First-principles data

With mBJ, we obtain for ScAlO3 (Imma, No. 74) a me* of 2.09 m0.

With optB88-vdW, we obtain for In2GaAlO6 (P-6m2) a me* of 0.24 m0.

Calculations on Bi4Se3Te3 (Pm, No. 6) with DFT-LDA yield a me* of 0.12 m0.

Calculations on a 2D slab of WMoO6 (uniaxial strain of +1% in the sheet plane, transverse to the shortest primitive vector) with DFT (PBE) yield a me* of 0.61 m0.